Simulation summary

| Compound | Symmetry | System | Functional | Remark | Result | measured |
|---|---|---|---|---|---|---|
| SnGe6Si | P3m1 | Sb substituting for Sn, 1 in 4 | GFN1-xTB (tight binding) | - | DOS within ~0.4 eV of EF 0.144 states/eV per atom | - |
| cubic perovskite TiLaO3 | - | - | BLYP | - | DOS within ~0.4 eV of EF 0.518 states/eV per atom | - |
| cubic BiAg3 | Pm-3m | Pb(Bi) defect, substitution level 1/8 | DFT-PBEsol | - | DOS within ~0.4 eV of EF 0.284 states/eV per atom | - |
| C15 Pt2Sr | - | neutral V(Pt) defect, 24-atom supercell | DFT (LDA) | - | DOS within ~0.4 eV of EF 0.541 states/eV per atom | - |
| orthorhombic Ti3TaSi4 | Pmmm | Ge(Si) defect (site 2 of 2), substitution level 1/16 | DFT-PBE | - | DOS within ~0.4 eV of EF 0.583 states/eV per atom | - |
| hcp Cd | - | with +2% equibiaxial strain applied parallel to (0001) | DFT-PBE | - | DOS within ~0.4 eV of EF 0.322 states/eV per atom | - |
| monoclinic BiBaO3 | C2/m | - | DFT-PBEsol | - | DOS within ~0.4 eV of EF 0.085 states/eV per atom | - |
| hexagonal Nb3Ta2N5 | P-6m2 | O(N) defect (site 3 of 3), 20% O doping | DFT-PBE | - | DOS within ~0.4 eV of EF 0.280 states/eV per atom | - |
| trigonal NbSiC2 | P3m1 | N(C) defect (site 5 of 6), substitution level 1/18 | DFT-PBEsol | - | DOS within ~0.4 eV of EF 0.187 states/eV per atom | - |
| hexagonal WNbSe2Te2 | P-6m2 | neutral Nb(W) defect, 24-atom supercell | DFT (LDA) | doubtful: the average over energy may be far from the value at the Fermi level itself, and can even change the other way | DOS within ~0.4 eV of EF 0.639 states/eV per atom | - |
| trigonal Al3Ga3N5P | P3m1 | neutral V(Ga) defect (site 1 of 3), 36-atom supercell | DFT (LDA) | - | DOS within ~0.4 eV of EF 0.218 states/eV per atom | - |
| hexagonal MoZrS4 | P-6m2 | - | rev-vdW-DF2 | - | DOS within ~0.4 eV of EF 0.186 states/eV per atom | - |
| WMoO2S2 | P-6m2 | Al substituting for Mo, under -1% of biaxial strain in the (0001) plane (on the ordered crystal's own axes), 1 in 4 | PBE+D3(BJ) | doubtful | DOS within ~0.4 eV of EF 0.273 states/eV per atom | - |
| Ti4InAlC2 | P-6m2 | - | RPBE | - | DOS within ~0.4 eV of EF 0.386 states/eV per atom | - |
| η2-CuAl | C2/m | Ag(Cu) defect (site 3 of 3), substitution level 1/15 | DFT (LDA) | - | DOS within ~0.4 eV of EF 0.185 states/eV per atom | - |
| Sn2GeSi | P3m1 | - | PBE+D3 | - | DOS within ~0.4 eV of EF 0.128 states/eV per atom | - |
| monoclinic Pb3Ge8C | Pm | - | DFT-r2SCAN | - | DOS within ~0.4 eV of EF 0.272 states/eV per atom | - |
| tetragonal WSi2 | - | neutral H(i) defect, 27-atom supercell at +1% (001) epitaxial strain | DFT-PBE | - | DOS within ~0.4 eV of EF 0.150 states/eV per atom | - |
| monoclinic MoReTa2S8 | Cm | - | DFT (LDA) | doubtful | DOS within ~0.4 eV of EF 0.240 states/eV per atom | - |
| cubic NiPtFe6 | Fm-3m | neutral V(Pt) defect, 32-atom supercell | DFT-PBE | - | DOS within ~0.4 eV of EF 1.173 states/eV per atom; spin polarization ratio near the Fermi energy -57.43 %; total magnetization of the cell 67.63 μB; largest local spin magnetic moment μ_spin 2.683 μB | - |
| orthorhombic Hf4CN3 | Cmmm | neutral V(C) defect, 32-atom supercell | DFT-PBEsol | - | DOS within ~0.4 eV of EF 0.281 states/eV per atom | - |
| rhombohedral Nb2CO | R-3m | - | DFT-PBE | - | DOS within ~0.4 eV of EF 0.334 states/eV per atom | - |
| body-centered cubic Rb | - | - | optB88-vdW | - | DOS within ~0.4 eV of EF 0.778 states/eV per atom; orientationally averaged unscreened plasma frequency 4.285 eV; ρ × λ (directional average) 21.56 10⁻¹⁶ Ω m² | plasma energy 3.65 eV (from optical plasma edge, core polarisation neglected) |
| Na4Zn4AsPSb2 | I4mm | - | DFT-PBEsol | doubtful | DOS within ~0.4 eV of EF 0.067 states/eV per atom | - |